Calculations on triclinic CuTiPS₅ (space group P1̄) with r2SCAN + SOC yield a SOC-corrected r2SCAN band gap of 0.73 eV.